Calculated properties

Crystal; Symmetry; Case; Method; Result
TiCoCuAl; P4mm; (110) surface, 4.0 Å film; DFT-PBEsol; "mean NN distance 2.394 Å; film thickness (nucleus to nucleus) 2.301 Å; shortest nearest-neighbor distance 2.300 Å"
tetragonal LiGaO2(001) slab; P41212, #92; t_film = 8.0 Å; DFT-PBEsol; "mean NN distance 1.831 Å; film thickness (nucleus to nucleus) 6.594 Å; shortest nearest-neighbor distance 1.740 Å"
monoclinic InGaTe2; Pm, #6; sheet, 2L; PBE+D3(BJ); "mean NN distance 2.648 Å; distance between the outermost atomic planes 13.85 Å; average layer-to-layer distance 8.505 Å"
monoclinic Ge2BiSbTe5(010) slab; Cm, #8; t_film = 12.3 Å; DFT-PBE; "mean NN distance 2.823 Å; film thickness (nucleus to nucleus) 9.926 Å; shortest nearest-neighbor distance 2.765 Å"
YAlSi; Cmcm; (110) surface, 7.5 Å film; DFT-PBE; "mean NN distance 2.694 Å; film thickness (nucleus to nucleus) 6.752 Å; shortest nearest-neighbor distance 2.570 Å"
Ga2Ge2O7; C2/c; (001) surface, 9.3 Å film; DFT-PBE; "mean NN distance 1.778 Å; film thickness (nucleus to nucleus) 7.858 Å; shortest nearest-neighbor distance 1.728 Å"
orthorhombic CsCNS(100) slab; Pnma, #62; t_film = 7.9 Å; DFT (r2SCAN); "mean NN distance 1.795 Å; film thickness (nucleus to nucleus) 7.593 Å; shortest nearest-neighbor distance 1.185 Å"
orthorhombic Pd2Pt4Ge3(010) slab; Amm2, #38; t_film = 5.8 Å; DFT-PBE; "mean NN distance 2.508 Å; film thickness (nucleus to nucleus) 4.194 Å; shortest nearest-neighbor distance 2.459 Å"
Ag2S; Cmcm; (100) surface, 9.3 Å film; DFT-PBEsol; "mean NN distance 2.415 Å; film thickness (nucleus to nucleus) 7.975 Å; shortest nearest-neighbor distance 2.350 Å"
Li2VAlO4; -; (100) film, thickness ≈ 10 Å, indices referred to the ordered cell, Co substituted for the outermost V; DFT-PBEsol; "mean NN distance 1.855 Å; distance between the outermost atomic planes 8.372 Å; substituent–host NN distance in the slab 1.913 Å"
monoclinic Ga2Al2P3As(010) slab; Cm, #8; t_film = 9.8 Å; DFT (r2SCAN); "mean NN distance 2.351 Å; film thickness (nucleus to nucleus) 8.401 Å; shortest nearest-neighbor distance 2.308 Å"
orthorhombic W2MoSi6(001) slab; C222, #21; t_film = 19.8 Å; DFT-PBEsol; "mean NN distance 2.515 Å; film thickness (nucleus to nucleus) 17.69 Å; shortest nearest-neighbor distance 2.428 Å"
monoclinic Sc3In2GaN6(100) slab; C2/m, #12; t_film = 14.5 Å; DFT-PBE; "mean NN distance 2.155 Å; film thickness (nucleus to nucleus) 12.90 Å; shortest nearest-neighbor distance 1.987 Å"
orthorhombic SnSiO4(010) slab; Cmmm, #65; t_film = 6.4 Å; DFT (LDA); "mean NN distance 1.837 Å; film thickness (nucleus to nucleus) 5.765 Å; shortest nearest-neighbor distance 1.724 Å"
rhombohedral GaAlNP(11-20) slab; R3m, #160; t_film = 3.5 Å; DFT-PBE; "mean NN distance 1.950 Å; film thickness (nucleus to nucleus) 2.656 Å; shortest nearest-neighbor distance 1.816 Å"
orthorhombic C; Fmmm, #69; sheet, 2L; rev-vdW-DF2; "mean NN distance 1.425 Å; distance between the outermost atomic planes 3.397 Å; average layer-to-layer distance 3.397 Å"